Calculated properties

Q: What does HSE06-D3//r2SCAN+rVV10 give for acetic acid adsorbed on hydroxylated anatase TiO2(001), with 4.7 terminal OH per nm² (not dissociated, surface concentration 0.78E14 cm-2) (remark: not checked against measurements; the real surface's reconstruction is left out)?
A: The ΔE_ads (negative means binding) is -0.87 eV.

Task: estimate the r²SCAN result for tin-doped 3C-SiC (F-43m) with [Sn_C] = 7.6×10²⁰ cm⁻³ (1.56% of that sublattice) (non-SOC calculation, ordered array of neutral impurities, host at its undoped r2SCAN lattice constants) (remark: not checked against measurements).
Answer: doping-induced valence band edge shift (aligned at the host cores) -0.135 eV, valence-band-edge spectral weight after doping 83 %, Sn contribution to the valence band maximum 1.5 %, host-core-aligned shift of the conduction band minimum (CBM) with doping -0.020 eV, spectral weight retained by the conduction band edge 97 % and Sn contribution to the conduction band minimum 1.9 %

Task: estimate the scalar-relativistic r2SCAN result for a neutral Ni atom interacting with a neutral Ba atom in vacuum (lowest potential curve found, separated-atom asymptote set to zero) (remark: not checked against measurements).
Answer: energy relative to the separated atoms at R = 1.3 Å 32.77 eV, energy relative to the separated atoms at R = 1.4 Å 19.30 eV, energy relative to the separated atoms at R = 1.5 Å 10.73 eV, energy relative to the separated atoms at R = 1.6 Å 5.293 eV, energy relative to the separated atoms at R = 1.8 Å -0.154 eV and energy relative to the separated atoms at R = 2 Å -2.040 eV

Task: estimate the HSE result for wurtzite-type GaN with boron substituted on 20.8% of the cation sites (unstressed single-domain crystal, disorder represented by a single Ga38B10N48 quasirandom cell) (remark: the same calculation in r2SCAN+rVV10 missed its lab check).
Answer: d31 -1.0 pm/V and d15 -2.1 pm/V

Q: What does r2SCAN ΔSCF give for a Ga atom (neighbours O at 1.76, 1.84 and 1.86 Å; H at 1.62 Å; nearest metal Ga at 2.95 Å; 1.62 Å from the defect) at an O vacancy holding one H (charge +1; as H on metal; the missing O was bonded to 3 Ga; nearest metals Ga at 1.7 Å, Ga at 1.8 Å, Ga at 2.2 Å, Ga at 3.5 Å and Ga at 3.5 Å) in amorphous oxide of Ga and Zn in the atomic ratio 5:1 (remark: not checked against measurements; a learned potential made the glass; without the cell's charged background, about 0.2 eV higher per unit of positive charge)?
A: The Ga 2p core-level shift (CLS) from the mean Ga binding energy in the pristine film is 0.19 eV.

Q: What does HSE give for oxygen vacancy near the a-Al2O3/a-InGaZnO4 interface (at a depth of 5.1 Å in amorphous Al2O3 from interface 2) (remark: one site in one model; one charge is only metastable; includes a wider rearrangement of the stack; a lower structure may be missing; this method missed its lab check)?
A: The +2/+1 CTL referenced to the VBM of amorphous InGaZnO4 is 4.88 eV and the +2/0 CTL referenced to the VBM of amorphous InGaZnO4 is 3.99 eV.

Q: What does DD-PBE0 give for amorphous indium gallium oxide (In:Ga = 1:2 in atomic ratio) with interstitial fluorine (at a site where it rests at charge -1 as a fluoride ion, with F bonded to Ga at 1.87 Å, Fermi level at the conduction band minimum, against ½F2) (remark: a learned potential made the glass; not checked against measurements; one site in one model)?
A: The E_f (q = -1) is -3.60 eV.

Q: What does r²SCAN give for an O atom (bonded to 2 In, 1 Ga and 1 Zn; 2.80 Å from the defect) at an O vacancy holding one H (charge +1; as H on metal; the missing O was bonded to 2 In, 1 Ga and 1 Zn; nearest metals In at 2.1 Å, Zn at 2.2 Å, In at 2.2 Å, Ga at 2.5 Å and Zn at 3.0 Å) in a-InGaZnO (In:Ga:Zn = 2:1:1) (remark: such values missed their lab check; a learned potential made the glass)?
A: The C_Q(¹⁷O) is -2.12 MHz and the electric-field-gradient (EFG) asymmetry η is 0.36.

Task: estimate the HSE result for interstitial Ru in zinc-blende GaP [F-43m] (remark: a lower state may be missing; less sure for a partly filled d or f shell; this method missed its lab check).
Answer: double donor level (2+/+) above Ev 0.47 eV, double donor level (2+/+) below Ec 1.79 eV, donor level (+/0) above Ev 0.95 eV, donor level (+/0) below Ec 1.31 eV, transition level (0/2-) above Ev 1.95 eV and transition level (0/2-) below Ec 0.31 eV

Q: What does r²SCAN give for an In atom (neighbours O at 2.09, 2.11, 2.14, 2.20, 2.23 and 2.37 Å; nearest metal In at 3.02 Å; 4.89 Å from the defect) at an O vacancy (charge +1; the missing O was bonded to 1 Ga and 2 Zn; nearest metals Zn at 1.8 Å, Zn at 2.6 Å, Ga at 3.5 Å, Zn at 3.6 Å and Zn at 3.6 Å) in amorphous InGaZnO4 (remark: not checked against measurements; a learned potential made the glass; it may ionize in a larger cell; this method's Ga and In couplings were 30 to 70% too small in two measured radicals; the isotropic part lacks core polarization; this form is never the stable one in HSE06)?
A: The isotropic hyperfine interaction with the indium-115 nucleus is 42.4 MHz, the principal ¹¹⁵In hyperfine coupling constant of least magnitude is 41.1 MHz, the second-strongest principal hyperfine coupling to the indium-115 nucleus is 41.3 MHz and the ¹¹⁵In A-tensor principal value (largest by absolute value) is 44.9 MHz.

Task: estimate the r²SCAN result for V_Ta[0] in tantalum heminitride [#162] (remark: not checked against measurements).
Answer: E_form vs. elemental bulk Ta 2.55 eV

Q: What does r²SCAN give for monoclinic (P21/c) ZrO2 with Gd on 12.5% of the cation sites, Si on 6.25% of the cation sites and compensating vacancies on 3.12% of the O sites (stress-free, one quasi-random Zr26Gd4Si2O62 cell) (remark: not checked against measurements)?
A: The shortest pseudocubic lattice parameter is 5.209 Å, the intermediate pseudocubic lattice parameter is 5.235 Å and the maximum pseudocubic lattice parameter is 5.361 Å.

Task: estimate the r2SCAN+rVV10 result for the removal of one surface atom as SiF4(g) on SiO2(101) (α-cristobalite, 4.9 F/nm² termination + 4.9 adsorbed HF/nm²) (1.63 nm² surface cell) (remark: not checked against measurements; a rebuilt layer, which a real surface needn't reach; an upper bound).
Answer: energy required for removal at the least strongly held site found, any ligands being taken from the surface 2.72 eV

Task: estimate the optB88-vdW//rev-vdW-DF2 result for H–O bond cleavage in adsorbed OH, leaving H* and O*, on NiAl(110) with mixed Al/Ni termination (remark: not checked against measurements).
Answer: ΔEr (each adsorbed species calculated separately) -0.40 eV

Q: What does HSE06 (partly with r2SCAN force constants) + T-matrix give for Hf_C in 3C-carborundum [#216] (+2 charge state, Hf relaxes to an interstitial-like position next to the vacated site) (remark: not checked against measurements; the defect's scattering is probably a little low; a weak resonance can come from the cell's size; from a small supercell, whose images affect the defect strongly)?
A: The resonant frequency of phonon–defect scattering is 3.8 THz.

Task: estimate the DFT-LDA result for Hf0.5Zr0.5O2 (polar orthorhombic, No. 29) doped with La and Ta on 6.25% and 6.25% of the cation sites respectively ((001) film, biaxial strain ε = -2%, one quasi-random cation arrangement in a Hf14Zr14La2Ta2O64 cell) (remark: not checked against measurements).
Answer: lattice parameter a 5.112 Å, b-axis length 4.934 Å and lattice parameter c 5.130 Å